DFT (r2SCAN) predicts that W at an interstitial site (W_i) in magnesium aluminum oxide spinel has a nearest-neighbour distance dNN of W (neighbour: O), charge -2 of 2.00 Å.
DD-RSH-CAM gives W at an interstitial site (W_i) in monoclinic hafnia a nearest-neighbour distance dNN of W (neighbour: O), charge -1 of 2.10 Å and a nearest-neighbour distance dNN of W (neighbour: O), charge -2 of 2.11 Å.
DD-RSH-CAM gives W on Sn's site in Zn2SnO4 [P4122] a nearest-neighbour distance dNN of W (neighbour: O), charge +2 of 1.81 Å, a magnitude of the W displacement from its lattice site for defect charge +2 of 0.09 Å, a nearest-neighbour distance dNN of W (neighbour: O), charge +1 of 1.83 Å and a magnitude of the W displacement from its lattice site for defect charge +1 of 0.06 Å.